Simulation summary

cubic CdAg2Li(110) (space group No. 225), 6.9-Å-thick slab; DFT-PBEsol; work function: 4.04 eV
orthorhombic AuZnGe2(010) (space group No. 31), 13.0-Å-thick slab; DFT (LDA); work function: 4.55 eV
orthorhombic CoFeB(110) (space group No. 69), 5.3-Å-thick slab; DFT (LDA); work function: 4.59 eV
triclinic Al4Mg(010) (space group No. 2), 4.7-Å-thick slab; DFT-PBEsol; work function: 4.25 eV
CuSc (space group Cmcm), (010) surface, 19.8 Å film; DFT-PBE; work function: 3.46 eV
Mo3Ti2, thin (100)-oriented layer, ≈13-Å-thick layer, film plane {211} in the underlying cubic frame, outermost Ti exchanged for Nb; DFT-PBE; work function: 3.17 eV
Ni2CuSn (space group Ama2), (100) surface, 8.5 Å film; DFT-PBE; work function: 4.45 eV
tetragonal AuSbS2 (space group No. 99), two-dimensional (2D) nanosheet, 1 monolayer; PBE+D3(BJ) (remark: doubtful); work function: 4.99 eV
monoclinic MoW2Si6(100) (space group No. 12), 11.8-Å-thick slab; DFT-PBE; work function: 4.75 eV
zirconium mononitride (ZrN), thin (10-10)-oriented layer, thickness of about 8 Å, with substitution of the outermost N by As; DFT-PBE; work function: 4.82 eV
rhombohedral RuCo(11-20) (space group No. 166), 7.7-Å-thick slab; DFT-r2SCAN (remark: doubtful); work function: 4.44 eV
orthorhombic AuSr2C(001) (space group No. 63), 12.5-Å-thick slab; DFT-r2SCAN; work function: 2.88 eV